the intermediate in the aqueous cleavage of the Ta-O bond of TaO(OH)2-OTaO(OH)2 (a cluster model of Ta2O5) by HF, 1 further explicit water, etchant at 1 mol/L, a path on which the metal first binds the new group; at this point: with the bond whole and a new group other than water on the metal
functional: B3LYP-D4/C-PCM
Ta(central)–O(leaving) bond length: 1.993 Å
Ta-F bond length (entering group): 1.967 Å
angle of the new bond relative to the bond to the leaving group: 85 deg

clean GaN(101̄0) surface, ordered monolayer of the phosphonic acid C6H2F5O3P (R-PO(OH)2 → RPO3H* + H*, R = pentafluorophenyl, H* on a surface anion), coverage 3.04 molecules nm⁻², 1 per surface cell
functional: BEEF-vdW on rev-vdW-DF2 geometries
remark: this kind of calculation missed its lab check; such changes were mostly too negative; protons moved, so the layer isn't quite the equation's product
coating-induced work function change Δφ from the vacuum level shift under flat-band conditions: 2.16 eV

near-interface O vacancy in HfO₂/SiO₂/strained Si₀.₅Ge₀.₅(001) (in-plane lattice constant of Si), 0.3 Å into the Si0.5Ge0.5 from interface 1, the upper (001) face of Si0.5Ge0.5 against SiO2, total charge 0, reaction: Si-Si + H2O → Si-OH + H-Si
functional: HISS + transition-state theory with a kT/h prefactor
remark: one path at one site in one model; not checked against measurements
decadic logarithm of the ZPVE-corrected rate constant of the reverse reaction in s⁻¹ at 125 °C: -9.6
decadic logarithm of the ZPVE-corrected rate constant of the reverse reaction in s⁻¹ at 400 °C: -0.1

amorphous phase of In-Ga-Zn-O with 5:1:6 cation stoichiometry, In atom (neighbours O at 2.17, 2.18, 2.19, 2.21 and 2.31 Å; nearest metal Ga at 2.91 Å; 2.02 Å from the defect) at an O vacancy holding one H (charge 0; as H on metal; the missing O was bonded to 1 In, 1 Ga and 2 Zn; nearest metals Ga at 1.6 Å, In at 2.0 Å, Zn at 2.6 Å, Zn at 2.7 Å and Zn at 2.7 Å)
functional: LAK on r²SCAN geometries
remark: not checked against measurements; a learned potential made the glass; it may ionize in a larger cell; the isotropic part lacks core polarization; this form is never the stable one in HSE06
A_iso(¹¹⁵In): 1608 MHz
¹¹⁵In A-tensor principal value (smallest by absolute value): 1550 MHz
A_mid(¹¹⁵In) (hyperfine principal value of intermediate magnitude): 1550 MHz
largest-magnitude principal value of the ¹¹⁵In hyperfine tensor: 1725 MHz